Computed values

formula  space group  case  measured  theory  remark  conduction band minimum below the vacuum level [eV]
Cu2O  P43212  (100) surface, 3.7 Å film  Cu2O (cuprite, Pn-3m): electron affinity 3.1 eV (300 K, approximate value)  r2SCAN  doubtful: a label or description may not fit the structure that was computed  4.88
Cs2NiPo2  Immm, #71  (100) slab, 7.9 Å slab  -  HSE06  -  1.85
RbNaTlBi  R3m, #160  (11-20) slab, 10.6 Å slab  -  LDA  -  2.18
Ag2HgGeSeTe3  Cm, #8  (010) slab, 4.4 Å slab  -  PBEsol  -  4.01
ZnSi2O5  Cmcm  (001) surface, 9.7 Å film  -  mTASK  -  1.97
Si3Ge2Sn  I-4m2, #119  (100) slab, 8.0 Å thick hydrogen-passivated film  -  WC  -  3.51
Nb2Mo2O11  R-3m  sheet, 2 layers  -  optB86b-vdW  -  6.55
TiSi3C4  Cm, #8  (010) slab, 7.8 Å slab  -  HSE06  -  3.42
Zr3N4  R-3m, #166  (11-20) slab, 6.8 Å slab  -  PBEsol  -  2.55
BaLaAgS3  P21/m, #11  (010) slab, 4.2 Å slab  -  BLYP  -  1.34
BaAl2S4  I422  (100) surface, 15.3 Å film  -  BEEF-vdW  -  3.18
PtBiS  P213, #198  (001) slab, 6.3 Å slab  -  PBEsol  -  4.35